crystal & space group & system & method & result \\
\hline
Sr2CaMgSi2 & P21/m, monoclinic & - & HSE06 & calculated E_g 0.40 eV \\
CaB4O7 (calcium tetraborate) & Pmn21, orthorhombic & - & DD-r2SCANH & calculated E_g 10.70 eV \\
LaAl3Ge3 & P63/mmc, hexagonal & - & r2SCAN & formation energy -0.35 eV/atom \\
Ti5Mo2C3N4 & R3m, rhombohedral & - & r2SCAN & elastic shear modulus 214 GPa; Young modulus 522 GPa \\
FeOsO4 & I41md & - & r2SCANh & calculated minimum direct band gap 1.17 eV; theoretical density 8.14 g/cc \\
Ce2Os3Ir & P63/mmc, hexagonal & - & PBE & elastic shear modulus 31.9 GPa; Young modulus 91 GPa \\
Gd2ReB6 & Pmma, orthorhombic & - & PBE & largest atomic magnetic moment 6.89 μB; saturation magnetic polarisation J_s 1.58 T; absolute DOS spin polarization at E_F 7 %; E(lowest non-FM order) − E(FM) 12 meV per magnetic atom \\
CsBiTiS4 & P21, monoclinic & - & r2SCAN+rVV10 & theoretical density 4.22 g/cc; formation energy with respect to competing phases 40 meV per atom; cohesive energy 4.10 eV/atom \\
LiCuNbO4 & C2/c, monoclinic & - & r2SCAN+D4 & average volume per atom 11.2 A^3/atom \\
NpRh2Sn & Fm-3m, cubic & compare: elements & PBEsol & V_PBEsol 17.96 A^3/atom; formation energy calculated with the PBEsol functional -0.261 eV/atom; maximum local magnetic moment (PBEsol) 2.97 μB \\
KNiAuF6 & I-4m2, tetragonal & transition: Néel & r2SCAN+U fit to orders, Monte Carlo & Néel temperature T_N from a fit to the energies of magnetic orderings 39 K \\
BaCaRh4P4 & P4/mmm, tetragonal & - & r2SCAN & average volume per atom 17.7 A^3/atom \\